Computed values

According to LAK on r2SCAN geometries, an O atom (bonded to 3 Ga; 2.99 Å from the defect) at interstitial H (charge -1; as H on metal; nearest metals Zn at 1.6 Å, Ga at 2.0 Å, Zn at 3.0 Å, Zn at 3.1 Å and In at 3.2 Å) in amorphous InGaZnO₄ with a low mass density of 5.53 g cm⁻³ (remark: such values missed their lab check; a learned potential made the glass; usually not the lowest form at this charge) has a NQCC C_Q for ¹⁷O of 5.41 MHz.